clean (010)-oriented NiSi surface (Pnma convention, b shorter than a and c), surface Ni atom (bonded to H and 4 Si, and to Al of the adsorbate; 0.1 Å above the adsorbate-free surface's top heavy atom) beside reacted AlHMe2 (split into CH4Al (on Ni and Si) and CH3 (on Si)), adsorbed at a surface density of 0.89 × 10¹⁴ per cm² / r²SCAN ΔSCF on r²SCAN+rVV10 geometries (remark: its lab check passed, but had no case like this; the thin slab distorts; the surface is metastable, as it has a lower form; its calibration, in a metal, may not carry over; other products may be lower) / Ni 2p3/2 core-level binding energy (CLBE, Fermi-level reference, aligned to one measured peak): 853.48 eV